According to DFT-r2SCAN, IrBi₆O₁₂ (R3̄) has a net spin moment of 0.00 μ_B/atom.